Computed values

gaseous 4-MeOC6H4NH2, name: 4-methoxyaniline / binary-encounter-Bethe (BEB) theory on Hartree-Fock orbitals with an ωB97M-V threshold / peak total electron-impact ionization cross section 18.8 Å²
gaseous InMe3(PH3), name: trimethyl(phosphine)indium / binary-encounter-Bethe (BEB) theory on Hartree-Fock orbitals with an ωB97M-V threshold (remark: not checked against measurements) / peak total electron-impact ionization cross section 18.5 Å² / electron energy at the peak of the ionization cross section 70 eV
gaseous BMeF, name: fluoro(methyl)boron / binary-encounter-Bethe (BEB) theory on Hartree-Fock orbitals with an ωB97M-V threshold (remark: not checked against measurements) / peak total electron-impact ionization cross section 5.59 Å² / electron energy at the peak of the ionization cross section 83 eV
gaseous WOCl4(OH2), name: aquatetrachlorooxotungsten / binary-encounter-Bethe (BEB) theory on Hartree-Fock orbitals with an ωB97M-V threshold (remark: not checked against measurements; Hartree-Fock's electronic state may differ from DFT's) / peak total electron-impact ionization cross section 18.6 Å² / electron energy at the peak of the ionization cross section 78 eV
gaseous Rh(acac)(CO), name: (acetylacetonato)(carbonyl)rhodium / binary-encounter-Bethe (BEB) theory on Hartree-Fock orbitals with an ωB97M-V threshold (remark: not checked against measurements; Hartree-Fock's electronic state may differ from DFT's) / peak total electron-impact ionization cross section 22.0 Å² / electron energy at the peak of the ionization cross section 84 eV
gaseous TeF6, name: tellurium hexafluoride / binary-encounter-Bethe (BEB) theory on Hartree-Fock orbitals with an ωB97M-V threshold (remark: not checked against measurements; its ionization threshold is unsure) / peak total electron-impact ionization cross section 8.42 Å² / electron energy at the peak of the ionization cross section 126 eV
gaseous InHMe, name: hydrido(methyl)indium / binary-encounter-Bethe (BEB) theory on Hartree-Fock orbitals with an ωB97M-V threshold (remark: not checked against measurements) / peak total electron-impact ionization cross section 7.99 Å² / electron energy at the peak of the ionization cross section 68 eV
gaseous MoCl(CO), name: carbonylchloromolybdenum / binary-encounter-Bethe (BEB) theory on Hartree-Fock orbitals with an ωB97M-V threshold (remark: not checked against measurements; Hartree-Fock's electronic state may differ from DFT's) / peak total electron-impact ionization cross section 10.9 Å² / electron energy at the peak of the ionization cross section 74 eV